Within rev-vdW-DF2, surface-bound NH<sub>2</sub> on silicon-terminated Mo<sub>5</sub>Si<sub>3</sub>(110) is found to have a net QTAIM charge on the adsorbate of -0.44 e, an adsorption-induced work function shift Δφ for a surface area of 1.01 nm² per adsorbate of -0.39 eV and a highest harmonic vibrational frequency of the adsorbate of 3435 cm⁻¹.

Ni on Si's site in IrSi (Pnma) was studied in optB86b-vdW on r2SCAN geometries, where its atomic magnetic moment of nickel equals 0 μ_B.